Simulation summary

## NiSi2 on Si(001), with segregated W
r²SCAN with HSE06 band edges results
remark: this method failed its lab check
electron barrier height: 0.34 eV
hole barrier height: 0.78 eV

## amorphous Tm0.8Ta0.2O1.7 on monolayer MoS2
r²SCAN with hybrid band edges results
remark: a learned potential made the glass; this method failed its lab check; 4f levels left out
conduction band offset (Tm<sub>0.8</sub>Ta<sub>0.2</sub>O<sub>1.7</sub> relative to MoS<sub>2</sub>): 3.018 eV
valence band offset (barrier for holes): 0.741 eV

## Aea2 Si2CN4(100) on I4/mmm Sr4As2O(001)
r²SCAN+rVV10 results
interfacial work of separation: 0.93 J m-2
smallest cross-interface atomic separation: 2.35 angstrom
interface dipole: 0.76 eV

## InSb(100) [F-43m] grown on CuAlO<sub>2</sub>(01-12) [R-3m]
r²SCAN+rVV10 results
interfacial work of separation: 0.47 J m-2
smallest cross-interface atomic separation: 2.33 angstrom
interface dipole: 0.42 eV

## Yb<sub>3</sub>Si<sub>5</sub> on top of AlP(001)
r²SCAN with HSE06 band edges results
remark: this method failed a lab check: a barrier's change between two contacts on one III–V crystal; this method failed a lab check: a barrier's change between two nitrides or other such compounds on Si or Ge
electron barrier height: 0.27 eV
hole barrier height: 1.99 eV

## Ti<sub>5</sub>Si<sub>3</sub>(10-10) [P6<sub>3</sub>/mcm] grown on BaZnF<sub>4</sub>(010) [Cmc2<sub>1</sub>]
r²SCAN+rVV10 results
remark: this method failed a lab check: work of separation
interfacial work of separation: 1.31 J m-2

## Ti<sub>2</sub>AlC(0001) [P6<sub>3</sub>/mmc] grown on CdSe(110) [F-43m]
r²SCAN+rVV10 results
smallest cross-interface atomic separation: 2.49 angstrom
interface dipole: 0.17 eV

## 2D heterostructure Mo<sub>0.25</sub>W<sub>0.75</sub>Se<sub>2</sub>/PtSTe
HSE06 with r²SCAN's spin-orbit shift results
theoretical band gap E<sub>g</sub> of PtSTe: 1.230 eV
theoretical band gap E<sub>g</sub> of Mo<sub>0.25</sub>W<sub>0.75</sub>Se<sub>2</sub>: 1.741 eV